Calculated properties

| crystal | symmetry | system | method | result |
|---|---|---|---|---|
| (1 0 0)-oriented MoPd7 surface | #139 | 3.9 Å film | PBEsol | γ_surf 2.00 J/m² |
| RbTlClBr | #123 | neutral rubidium monovacancy (VRb), 32-atom cell | vdW-DF | calculated width of the largest electronic gap close to E_F 3.001 eV; calculated highest occupied to lowest unoccupied eigenvalue gap 0.000 eV |
| Sr3Au4Al2 | #12 | - | HSE06 | average DOS within approximately ±0.2 eV of the Fermi level 0.464 states/eV per atom |
| InGaTe3 | #14 | - | MS1 | calculated minimum direct band gap 0.945 eV |
| silver(II) sulphate (AgSO4) | #2 | neutral oxygen interstitial (O(i)), 36-atom cell | HSE06 | average DOS within approximately ±0.4 eV of the Fermi level 0.246 states/eV per atom |
| CrGe2F6 | #2 | isolated sheet, 1 layer | HSE06+SOC | calculated band-gap energy 3.99 eV |
| Rb2Sb2SSe3 | #1 | arsenic replacing selenium (AsSe) (site 1 of 3), 1 in 12 | MS-B86bl | total magnetic moment per cell 0.999 μ_B; max. atomic spin moment m_s 0.214 μ_B |
| (0 0 1)-oriented inverse trirutile WV2O6 surface | - | 12.9 Å film | HSE06 | max. atomic spin moment m_s 1.550 μ_B |